DFT results

According to DFT-PBE, KYF4 (space group R-3m, rhombohedral) has a heat of formation of -3.71 eV/atom.
According to DFT-PBE, a sheet of HfZr2Se6 (space group R-3, rhombohedral) (2 layers) has a hole effective mass (harmonic mean over directions) of 0.182 m₀.
According to r2SCAN+D3(BJ), Si on the Ga site (SiGa) in beta-GaSe (1 in 16) (remark: doubtful) has a substitutional energy of 2.01 eV.
According to PBE+D3(BJ), a sheet of Ti2Cl3Br3 (space group R3, rhombohedral) (2 layers) has a density of states N(E) averaged over approximately EF ± 0.2 eV of 0.725 states/eV per atom, a spin polarization P close to the Fermi level of 99.99 % and a largest on-site spin moment of 0.784 μ_B.
According to PBEsol+D3(BJ), a sheet of Bi3Sb3Se8S has a CBM depth below vacuum of 5.11 eV.
At the optB88-vdW level, Br on the Se site (BrSe) (site 7 of 7) in Nb2W2SSe7 (space group Pm, monoclinic) (1 in 14) shows a density of states N(E) averaged over approximately EF ± 0.4 eV of 0.294 states/eV per atom.
At the DFT-PBE level, the (10-10) face of Ni6AuCu2Sn3 (space group P-3m1, trigonal) (7.3 Å film) shows a work function of 4.60 eV.
At the r2SCAN+D3(BJ) level, the (11-20) face of Li5NCl2 (space group R-3m, rhombohedral) (7.2 Å film) shows a CBM depth below vacuum of 1.52 eV.
At the DFT-PBEsol level, a neutral O vacancy (VO) (next to 1 Mg and 3 Zn) in MgZn3O4 (space group Pmm2, orthorhombic) (under -1% of biaxial strain in the (001) plane, 32-atom cell, from the pure elements) shows a ΔEf of 4.23 eV.
At the DFT-PBE level, the (11-20) face of CuPt-ordered InGaSb2 (4.5 Å film) shows a γ_surf of 0.30 J/m^2.
According to DFT-PBEsol, PbRuO3 (space group I4/mcm, tetragonal) has an atomic volume of 12.1 Å³/atom.
At the DFT-PBE level, Sb on the Sn site (SbSn) (site 2 of 4) in Sn4SiGe5 (space group Imm2, orthorhombic) (12.5% Sb) shows a density of states N(E) averaged over approximately EF ± 0.4 eV of 0.187 states/eV per atom.
At the DFT-PBEsol level, a neutral P-on-Ga antisite in GaAlPSb (space group P3m1) (36-atom cell, from the pure elements) shows a ΔEf of 1.95 eV.
At the DFT-HSE06 level, the (11-20) face of InGaAs2 (space group P3m1, trigonal) (4.1 Å film) shows a CBM depth below vacuum of 3.42 eV.
At the SevenNet-0 (machine-learned potential) level, CdZnSn2O6 (space group R3, rhombohedral) shows a heat of formation of -1.50 eV/atom.
At the EAM (force field) level, the (010) face of CoAgCu3 (space group Imm2, orthorhombic) (5.4 Å film) shows a γ_surf of 1.53 J/m^2.